Task: estimate the MACE-MPA-0 (machine-learned potential) result for Co4SnZr in #216.
Answer: polycrystalline P-wave velocity 5.138 km s⁻¹, v_t (polycrystal) 2.464 km s⁻¹ and Θ_D (elastic) 345.0 K